At the r2SCAN+rVV10 with HSE06 band edges level, a Cmcm Nb<sub>2</sub>B<sub>3</sub>(010)/Pnma SrZnO<sub>2</sub>(101) Schottky contact (remark: this method failed a lab check: a barrier's change between two metals on one substrate) shows an n-type SBH of 0.27 eV and a p-type SBH of 3.59 eV. According to DFT-r2SCAN, Ni<sub>2</sub>Si/ZnS(001) has an energy per unit interface area of 1.47 J/m^2. According to r2SCAN+rVV10 with HSE06 band edges, monolayer GaGeTe stacked on monolayer BiI<sub>3</sub> has a CBO (GaGeTe relative to BiI<sub>3</sub>) of 0.912 eV. At the DFT-r2SCAN level, NbGe<sub>2</sub>/In<sub>2</sub>AsP(001) shows an energy per unit interface area of 1.05 J/m^2. According to r2SCAN+rVV10, a film of I-42d CuAlTe<sub>2</sub>(110) on F-43m BAs(110) has a work of separation W<sub>sep</sub> of 0.73 J/m^2, a shortest nearest-neighbor distance across the interface of 1.99 Å and a potential step due to the interface dipole of -0.52 eV. At the r2SCAN+rVV10 level, a film of Fm-3m PrH<sub>2</sub>(110) on Cmcm Sr<sub>2</sub>Ta<sub>2</sub>O<sub>7</sub>(010) (remark: this method failed a lab check: work of separation) shows a work of separation W<sub>sep</sub> of 1.66 J/m^2. At the r2SCAN+rVV10 level, the interface between Pt(111) and Li-terminated LiAlO<sub>2</sub>(101) (remark: this method failed a lab check: a work of adhesion's change between two substrates) shows a work of separation W<sub>sep</sub> of 0.93 J/m^2, a W<sub>adh</sub> (upper limit 2 × metal surface energy) of 0.93 J/m^2 and a θ<sub>c</sub> of 124 degrees. According to r2SCAN with HSE06 band edges, a film of crystalline VZrN<sub>2</sub> on amorphous HfO<sub>2</sub>, interfacial oxygen 2 nm⁻² (remark: a learned potential made the glass; doubtful) has a p-type SBH of 3.832 eV. According to DFT-r2SCAN, substitutional Sn on Ge or Si sites at the Ge/Si(111) interface (0.65 x 10^14 cm^-2) has an interfacial segregation energy (Si bulk reference) of -0.07 eV, an interfacial segregation energy (Ge bulk reference) of -0.13 eV and an impurity-induced band-offset change (Ge minus Si) of 0.00 eV. At the r2SCAN+rVV10 with dielectric-dependent hybrid r2SCAN band edges level, a F-43m ZnS(110)/I-42d CuGaS<sub>2</sub>(110) stack shows a VBO (ZnS relative to CuGaS<sub>2</sub>) of -1.24 eV. According to r2SCAN+rVV10, a film of P2<sub>1</sub>/c XeF<sub>3</sub>(010) on Fm-3m PbSe(100) has a work of separation W<sub>sep</sub> of 0.54 J/m^2, a shortest nearest-neighbor distance across the interface of 2.08 Å and a potential step due to the interface dipole of 2.68 eV. According to r2SCAN+rVV10, a film of Pm-3m FeCo(110) on F-43m BP(110) (remark: this method failed a lab check: work of separation) has a work of separation W<sub>sep</sub> of 3.13 J/m^2. According to r2SCAN+rVV10 with HSE06 band edges, a P-3m1 Sc<sub>2</sub>C(01-11)/R-3m KLaTe<sub>2</sub>(01-12) Schottky contact (remark: this method failed a lab check: a barrier's change between two metals on one substrate) has an n-type SBH of 0.24 eV and a p-type SBH of 1.72 eV. According to r2SCAN+rVV10, Co(0001) on Y2SiO5(−111) (X2 oxyorthosilicate structure) has an interface distance d<sub>int</sub> of 1.83 Å. According to r2SCAN+rVV10, the interface between Rh(111) and Hf-terminated SrHfO<sub>3</sub>(010) has an interface distance d<sub>int</sub> of 2.05 Å. At the DFT-r2SCAN level, an a-SiO<sub>2</sub>/largely crystalline HfO<sub>2</sub> stack with a dipole layer of 75% Ge/25% Po oxide (remark: a learned potential made the glass) shows a thickness gain of 2.838 Å and an energy difference ΔE per cation relative to the parent oxide crystal of 0.278 eV. According to r2SCAN with HSE06 band edges, a film of Al<sub>3</sub>Ca on amorphous Al<sub>2</sub>O<sub>3</sub> (remark: a learned potential made the glass; doubtful) has a p-type SBH of 4.973 eV. According to r2SCAN+rVV10, Fm-3m Ag(110) on Im-3m Ta(110) has a work of separation W<sub>sep</sub> of 3.09 J/m^2, a shortest nearest-neighbor distance across the interface of 2.73 Å and a work function difference (Ag minus Ta) of -0.73 eV. At the r2SCAN with hybrid band edges level, amorphous CaSiO<sub>3</sub>/4H-SiC (remark: a learned potential made the glass; this method failed a lab check: barrier for electrons) shows a conduction band discontinuity (CaSiO<sub>3</sub> relative to 4H-SiC) of 1.632 eV. According to r2SCAN+rVV10, F-43m InP(110) on F-43m InAs(110) has an ideal work of separation of 1.51 J/m^2, a distance between the closest film and substrate atoms of 2.56 Å and an interface dipole barrier of 0.12 eV. At the r2SCAN+rVV10 level, the interface between W(110) and BeAl<sub>2</sub>O<sub>4</sub>(101) shows an interface distance d<sub>int</sub> of 1.83 Å. According to r2SCAN with HSE06 band edges, RhGa on β-Ga2O3(100) (remark: this method failed its lab check) has an n-type SBH of 0.86 eV and a p-type SBH of 3.33 eV. According to r2SCAN+rVV10 with HSE06 band edges, an Ia-3 In<sub>2</sub>O<sub>3</sub>(110)/F-43m BeS(110) stack has a VBO (In<sub>2</sub>O<sub>3</sub> relative to BeS) of -2.17 eV and a CBO (In<sub>2</sub>O<sub>3</sub> relative to BeS) of -3.65 eV. At the DFT-r2SCAN level, MoNi4 on β-Ga2O3(001) shows an energy per unit interface area of 2.21 J/m^2.